{"compound": "Sm3Au3Bi4", "space_group": "I-43d", "method": "r2SCAN+rVV10 shifted to the HSE06 gap", "589 nm absorption coefficient due to k-conserving transitions [per μm]": 69, "ideal solar cell efficiency for a 0.5 μm thick absorber with direct absorption only [%]": 20.8}
{"compound": "cubic Cs3Sb", "space_group": "Fm-3m", "method": "r2SCAN+rVV10 shifted to the HSE06 gap", "589 nm absorption coefficient due to k-conserving transitions [per μm]": 12, "ideal solar cell efficiency for a 0.5 μm thick absorber with direct absorption only [%]": 22.2}
{"compound": "zinc-blende BePo", "space_group": "F-43m", "method": "r2SCAN shifted to the HSE06 gap", "589 nm absorption coefficient due to k-conserving transitions [per μm]": 0.00, "ideal solar cell efficiency for a 0.5 μm thick absorber with direct absorption only [%]": 10.6}
{"compound": "Ca4P2Te", "space_group": "Fd-3m", "method": "r2SCAN+rVV10 shifted to the HSE06 gap", "589 nm absorption coefficient due to k-conserving transitions [per μm]": 0.00, "ideal solar cell efficiency for a 0.5 μm thick absorber with direct absorption only [%]": 6.1}
{"compound": "K3La3UTe8", "space_group": "R-3m", "method": "r2SCAN+rVV10 shifted to the HSE06 gap", "589 nm absorption coefficient due to k-conserving transitions [per μm]": 2.3, "ideal solar cell efficiency for a 0.5 μm thick absorber with direct absorption only [%]": 16.5}
{"compound": "Sr3P2", "space_group": "Ia-3", "method": "r2SCAN+rVV10 shifted to the HSE06 gap", "589 nm absorption coefficient due to k-conserving transitions [per μm]": 0.00, "ideal solar cell efficiency for a 0.5 μm thick absorber with direct absorption only [%]": 11.8}
{"compound": "C-type Ce2O3", "method": "r2SCAN+U shifted to the HSE06 gap", "589 nm absorption coefficient due to k-conserving transitions [per μm]": 0.00, "ideal solar cell efficiency for a 0.5 μm thick absorber with direct absorption only [%]": 8.8}
{"compound": "MgAgAs-type TiPtGe", "method": "r2SCAN shifted to the HSE06 gap", "589 nm absorption coefficient due to k-conserving transitions [per μm]": 0.00, "ideal solar cell efficiency for a 0.5 μm thick absorber with direct absorption only [%]": 6.5}
{"compound": "zinc-blende AgI", "method": "r2SCAN+rVV10 shifted to the HSE06 gap", "589 nm absorption coefficient due to k-conserving transitions [per μm]": 0.00, "ideal solar cell efficiency for a 0.5 μm thick absorber with direct absorption only [%]": 11.9}
{"compound": "Rb2SnI6", "space_group": "Fm-3m", "method": "r2SCAN+rVV10 shifted to the HSE06 gap", "589 nm absorption coefficient due to k-conserving transitions [per μm]": 7.7, "ideal solar cell efficiency for a 0.5 μm thick absorber with direct absorption only [%]": 13.4}
{"compound": "ordered Mg2Sn0.75Si0.25", "space_group": "Pm-3m", "method": "r2SCAN shifted to the HSE06 gap+SOC", "589 nm absorption coefficient due to k-conserving transitions [per μm]": 6.6, "ideal solar cell efficiency for a 0.5 μm thick absorber with direct absorption only [%]": 0.6}
{"compound": "UN2", "space_group": "Fm-3m", "method": "r2SCAN shifted to the HSE06 gap", "589 nm absorption coefficient due to k-conserving transitions [per μm]": 24, "ideal solar cell efficiency for a 0.5 μm thick absorber with direct absorption only [%]": 21.7}
{"compound": "Sc2V2O7", "space_group": "Fd-3m", "method": "r2SCAN+U shifted to the HSE06 gap", "589 nm absorption coefficient due to k-conserving transitions [per μm]": 0.00, "ideal solar cell efficiency for a 0.5 μm thick absorber with direct absorption only [%]": 6.1}
{"compound": "Cu6IrO8Cl", "space_group": "Fm-3m", "method": "r2SCAN shifted to the HSE06 gap", "589 nm absorption coefficient due to k-conserving transitions [per μm]": 0.00, "ideal solar cell efficiency for a 0.5 μm thick absorber with direct absorption only [%]": 12.6}
{"compound": "CaPtZn4", "space_group": "F-43m", "method": "r2SCAN shifted to the HSE06 gap", "589 nm absorption coefficient due to k-conserving transitions [per μm]": 85, "ideal solar cell efficiency for a 0.5 μm thick absorber with direct absorption only [%]": 0.1}
{"compound": "Cs2InTiCl6", "space_group": "Immm", "method": "r2SCAN+U+rVV10 shifted to the HSE06 gap", "589 nm absorption coefficient due to k-conserving transitions [per μm]": 0.00, "ideal solar cell efficiency for a 0.5 μm thick absorber with direct absorption only [%]": 9.6}
{"compound": "Cs2SbBr6Cl", "space_group": "Fm-3m", "method": "r2SCAN+rVV10 shifted to the HSE06 gap", "589 nm absorption coefficient due to k-conserving transitions [per μm]": 46, "ideal solar cell efficiency for a 0.5 μm thick absorber with direct absorption only [%]": 11.9}
{"compound": "Fr2Te", "space_group": "Fm-3m", "method": "r2SCAN+rVV10 shifted to the HSE06 gap", "589 nm absorption coefficient due to k-conserving transitions [per μm]": 0.00, "ideal solar cell efficiency for a 0.5 μm thick absorber with direct absorption only [%]": 7.0}
{"compound": "RbAu", "space_group": "Pm-3m", "method": "r2SCAN shifted to the HSE06 gap", "589 nm absorption coefficient due to k-conserving transitions [per μm]": 8.5, "ideal solar cell efficiency for a 0.5 μm thick absorber with direct absorption only [%]": 1.0}
{"compound": "joegoldsteinite (MnCr2S4)", "method": "r2SCAN shifted to the HSE06 gap", "589 nm absorption coefficient due to k-conserving transitions [per μm]": 0.00, "ideal solar cell efficiency for a 0.5 μm thick absorber with direct absorption only [%]": 9.0}
{"compound": "PtAs2", "space_group": "Pa-3", "method": "r2SCAN shifted to the HSE06 gap", "589 nm absorption coefficient due to k-conserving transitions [per μm]": 40, "ideal solar cell efficiency for a 0.5 μm thick absorber with direct absorption only [%]": 9.4}
{"compound": "In4SnS4", "space_group": "Pa-3", "method": "r2SCAN+rVV10 shifted to the HSE06 gap", "589 nm absorption coefficient due to k-conserving transitions [per μm]": 0.00, "ideal solar cell efficiency for a 0.5 μm thick absorber with direct absorption only [%]": 17.8}
{"compound": "BeCr2Se4", "space_group": "Fd-3m", "method": "r2SCAN shifted to the HSE06 gap", "589 nm absorption coefficient due to k-conserving transitions [per μm]": 3.5, "ideal solar cell efficiency for a 0.5 μm thick absorber with direct absorption only [%]": 18.2}
{"compound": "MgZrRuSn", "space_group": "F-43m", "method": "r2SCAN shifted to the HSE06 gap", "589 nm absorption coefficient due to k-conserving transitions [per μm]": 10, "ideal solar cell efficiency for a 0.5 μm thick absorber with direct absorption only [%]": 27.9}
{"compound": "Ba4CrSn3O12", "space_group": "Im-3m", "method": "r2SCAN+U shifted to the HSE06 gap", "589 nm absorption coefficient due to k-conserving transitions [per μm]": 0.00, "ideal solar cell efficiency for a 0.5 μm thick absorber with direct absorption only [%]": 8.0}
{"compound": "Na8HfP4", "space_group": "Fd-3m", "method": "r2SCAN shifted to the HSE06 gap", "589 nm absorption coefficient due to k-conserving transitions [per μm]": 0.00, "ideal solar cell efficiency for a 0.5 μm thick absorber with direct absorption only [%]": 9.8}
{"compound": "PaFe4P12", "space_group": "Im-3", "method": "r2SCAN shifted to the HSE06 gap", "589 nm absorption coefficient due to k-conserving transitions [per μm]": 2.1, "ideal solar cell efficiency for a 0.5 μm thick absorber with direct absorption only [%]": 26.4}
{"compound": "cubic CsSnCl3", "space_group": "Pm-3m", "method": "r2SCAN+rVV10 shifted to the HSE06 gap", "589 nm absorption coefficient due to k-conserving transitions [per μm]": 8.4, "ideal solar cell efficiency for a 0.5 μm thick absorber with direct absorption only [%]": 32.0}
{"compound": "In7IrVO8", "space_group": "F-43m", "method": "r2SCAN shifted to the HSE06 gap", "589 nm absorption coefficient due to k-conserving transitions [per μm]": 0.019, "ideal solar cell efficiency for a 0.5 μm thick absorber with direct absorption only [%]": 7.2}
{"compound": "Sr12Bi4PN3", "space_group": "Im-3m", "method": "r2SCAN+rVV10 shifted to the HSE06 gap", "589 nm absorption coefficient due to k-conserving transitions [per μm]": 19, "ideal solar cell efficiency for a 0.5 μm thick absorber with direct absorption only [%]": 24.6}
{"compound": "LiHfCoSn", "space_group": "F-43m", "method": "r2SCAN shifted to the HSE06 gap", "589 nm absorption coefficient due to k-conserving transitions [per μm]": 0.00, "ideal solar cell efficiency for a 0.5 μm thick absorber with direct absorption only [%]": 13.5}
{"compound": "RbBaHgBi", "space_group": "F-43m", "method": "r2SCAN+rVV10 shifted to the HSE06 gap", "589 nm absorption coefficient due to k-conserving transitions [per μm]": 85, "ideal solar cell efficiency for a 0.5 μm thick absorber with direct absorption only [%]": 21.3}